First-principles data

crystal  case  theory  remark  result
amorphous SiO2 with a surface OH density of 4.1 nm⁻²  C atom (in a molecule with no bond to the surface; bonded to O and 2 C; one of 2 alike) of intact adsorbed acetylacetone (enol), coverage 0.69 per nm²  PBEsol ΔSCF on r²SCAN+rVV10 geometries  not checked against measurements; one small patch, and a learned potential made the glass; the surface is metastable, as it has a lower form  C 1s CLS (ref. C in gas-phase acacH, bonded to O and 2 C, heavy-neighbour distances 1.25, 1.43 and 1.50 Å) 0.01 eV
Ru(0001), with a quarter layer of O in hcp hollows (2×2)  C atom (bonded to H and 2 N; C-N 1.34 Å) of intact adsorbed 1,2,4-triazole, coverage 0.99 per nm²  r²SCAN ΔSCF on r²SCAN+rVV10 geometries  not checked against measurements  core-level C 1s binding-energy shift (relative to C bonded to H and 2 N in gaseous triazole, 1.32 and 1.36 Å from its heavy neighbours, after adding the adsorbate-free surface's work function) -1.35 eV; initial-state part of the C 1s shift (relative to C bonded to H and 2 N in gaseous triazole, 1.32 and 1.36 Å from its heavy neighbours, after adding the adsorbate-free surface's work function) 1.45 eV; final-state (screening) part of the C 1s shift (relative to C bonded to H and 2 N in gaseous triazole, 1.32 and 1.36 Å from its heavy neighbours, after adding the adsorbate-free surface's work function) -2.80 eV